{"compound": "intermetallic BaYAu₂", "space_group": "P4/mmm", "method": "r2SCAN", "phonon-limited basal-plane resistivity at 300 K [μΩ·cm]": 31.01, "phonon-limited resistivity along the c axis at 300 K [μΩ·cm]": 31.24, "λep": 0.525, "electron mean free path λ (300 K) [nm]": 4.539}
{"compound": "CsIrS₂ (cesium iridium sulfide)", "space_group": "R-3m", "method": "r2SCAN", "effective mass of electrons [m_e]": 0.41}
{"compound": "Al₂GaBP₄", "space_group": "Amm2", "method": "WC", "volume [A^3/atom]": 18}
{"compound": "CdZn4O5", "space_group": "R3m", "method": "r2SCAN", "directionally averaged hole effective mass (harmonic mean) [m_e]": 0.517}